DFT results

Q: What does r²SCAN give for Cr replacing Hf in m-HfO₂ (net spin 3 μB at charge -1 and 4 μB at charge -2) (remark: one vibration describes it poorly; such values missed their lab check)?
A: The S_HR in charge state -1, from the geometry of charge state -2 is 57, the effective vibrational energy ħΩ of the charge -1 state along the -1/-2 configuration coordinate is 33 meV and the effective vibrational energy ħΩ of the charge -2 state along the -1/-2 configuration coordinate is 21 meV.

Q: What does r²SCAN give for B on Si's site next to interstitial H in α-quartz SiO2 (P3221) (net spin 1 μB at charge -1 and 0 μB at charge -2) (remark: one charge is never the lowest (negative U); it has rearranged away from the named sites; the pair isn't bound at some charges; one vibration describes it poorly; such values missed their lab check)?
A: The S_HR in charge state -1, from the geometry of charge state -2 is 64, the effective vibrational energy ħΩ of the charge -1 state along the -1/-2 configuration coordinate is 34 meV, the S_HR in charge state -2, from the geometry of charge state -1 is 38, the effective vibrational energy ħΩ of the charge -2 state along the -1/-2 configuration coordinate is 67 meV and the emission FWHM at 0 K for hole capture in charge state -2 is 0.67 eV.